| crystal | symmetry | system | method | remark | ¹³C isotropic hyperfine parameter a_iso [MHz] | dipolar ¹³C hyperfine coupling constant T (A∥ = a_iso + 2T) [MHz] |
|---|---|---|---|---|---|---|
| C | Fd-3m | In on C's site, charge 0, spin 1/2, about C3v symmetry, nucleus: C with 4 C at 1.49 to 1.56 Å, 1.49 Å from the atom with the most spin, mean of 3 alike | r2SCAN on HSE06 geometries | in a test radical the isotropic part was over 25% off the all-electron value | -15.4 | 2.37 |